DFT results

lithium iodide LiI (No. 164), -0.5% uniaxial strain along [1-100]; r2SCAN+D3(BJ); strain energy per atom: 0.030 meV atom⁻¹; uniaxial stress (+ tensile, − compressive): -0.058 GPa
zinc molybdenum oxide ZnMoO4 (No. 13), +1.5% uniaxial strain along [001]; DFT-PBEsol; strain energy per atom: 1.408 meV atom⁻¹; uniaxial stress (+ tensile, − compressive): 2.796 GPa
RbMgTlF4 (I4mm), -1.2% biaxial strain in the (001) plane; r2SCAN+D4; strain energy per atom: 1.635 meV atom⁻¹; direction-averaged in-plane stress σ_ip (positive for tension): -1.387 GPa
B3 BeSe, +2.4% biaxial strain in the (111) plane, other dimensions held; DFT-PBEsol; strain energy per atom: 10.18 meV atom⁻¹; direction-averaged in-plane stress σ_ip (positive for tension): 4.442 GPa
ordered Ge0.75Si0.25 (No. 115), +3% uniaxial strain along [001]; GFN1-xTB (tight binding); strain energy per atom: 4.871 meV atom⁻¹; uniaxial stress (+ tensile, − compressive): 2.236 GPa
rutile RuO2, +1.8% shear strain between [110] and [001]; MACE-MPA-0 (machine-learned potential); strain energy per atom: 0.913 meV atom⁻¹; σ_shear: 1.487 GPa
sodium lithium actinium phosphide NaLi2AcP2 (No. 164), -4.5% biaxial strain in the (0001) plane, other dimensions held; DFT-PBEsol; strain energy per atom: 38.23 meV atom⁻¹; direction-averaged in-plane stress σ_ip (positive for tension): -7.577 GPa
ilmenite TiMgO3, -3.6% uniaxial strain along [1-100]; rigid-ion Morse (force field); strain energy per atom: 11.82 meV atom⁻¹; uniaxial stress (+ tensile, − compressive): -10.12 GPa
Cd2Si2PSbAs2 (C2), +2% uniaxial strain along [010]; r2SCAN+D4+SOC; strain energy per atom: 2.006 meV atom⁻¹; uniaxial stress (+ tensile, − compressive): 1.341 GPa
potassium gold oxide KAuO2 (No. 63), +0.75% biaxial strain in the (001) plane; optB88-vdW; strain energy per atom: 0.439 meV atom⁻¹; direction-averaged in-plane stress σ_ip (positive for tension): 0.492 GPa
Al4PAs3 (R3m), +2% biaxial strain in the (0001) plane, other dimensions held; GFN1-xTB (tight binding); strain energy per atom: 8.210 meV atom⁻¹; direction-averaged in-plane stress σ_ip (positive for tension): 2.901 GPa
Al4PAs2Sb (No. 160), +2% uniaxial strain along [0001]; DFT (LDA); strain energy per atom: 3.676 meV atom⁻¹; uniaxial stress (+ tensile, − compressive): 2.519 GPa